Calculations on the F_O defect in a-In-Ga-Zn-O with a cation ratio of In:Ga:Zn = 10:1:1 (charge -1, as a fluoride ion, with two electrons trapped near it, with F bonded to In at 2.25 Å, In at 2.37 Å) with r2SCAN meta-GGA (remark: a learned potential made the glass; in a larger cell the conduction band may take its electrons; the ion has left its site, so it's more like an interstitial near a neutral vacancy) yield a harmonic wavenumber of the highest localised defect vibration (host immobilised) of 285 1/cm and an atoms-in-molecules (AIM) charge on that fluorine atom of -0.83 e.